{"formula": "Mo3S3Se2Te", "sg": "No. 156", "xc": "HSE06+D3(BJ)", "formation energy [eV/atom]": -0.81}